Task: estimate the DFT (r2SCAN) result for Ir9TiZr2 [P4/mmm].
Answer: mean Bader atomic volume of zirconium 10.8 Å³, mean Bader atomic volume of titanium 8.4 Å³ and mean Bader atomic volume of iridium 16.8 Å³